DFT results

* orthorhombic SnSi<sub>5</sub>C<sub>4</sub>Ge<sub>2</sub> (space group Pmm2): PET-OMat-S (machine-learned potential) lowest zone-center optical phonon frequency (negative if imaginary) 81.81 cm^-1
* orthorhombic NiPdCoMn (space group Pmm2), +1% biaxial strain in the (010) plane: SevenNet-l3i5 (machine-learned potential) (remark: doubtful: it relaxed to a cell whose proportions differ from the given one's by over 8%) E<sub>strain</sub> 0.642 meV/atom, average in-plane normal stress (+ tensile, − compressive) 0.773 GPa
* orthorhombic Sn<sub>2</sub>NiPd (space group Pmn2<sub>1</sub>): LAK theoretical electronic band gap 0.0 eV
* cubic Al<sub>4</sub>SnMgO<sub>8</sub> (space group F-43m): PBE+D3 (remark: doubtful) directionally averaged hole effective mass (harmonic mean) 1.608 m0